amorphous oxide with a metal composition of In:Ga:Zn = 1:3:6, O atom (bonded to 1 Ga and 2 Zn; to 1 Ga and 3 Zn without the defect; 2.89 Å from the defect) at an O vacancy holding one H (charge -1; as H on metal; the missing O was bonded to 1 Ga and 3 Zn; nearest metals Zn at 1.9 Å, Zn at 2.0 Å, Ga at 2.1 Å, Zn at 2.7 Å and Ga at 2.8 Å)
functional: HSE06 on r²SCAN geometries
remark: such values missed their lab check; a learned potential made the glass; metals trap two of the electrons, and in HSE06 such forms are almost never as stable as charge +1
C_Q(¹⁷O): 4.18 MHz